crystal & symmetry & theory & calculated lowest direct bandgap [eV] & calculated energy gap including spin-orbit interaction [eV] & calculated minimum direct band gap with spin-orbit coupling [eV] \\
\hline
GaTeCl & No. 58 & HSE06 & 3.16 & 2.85 & 2.89 \\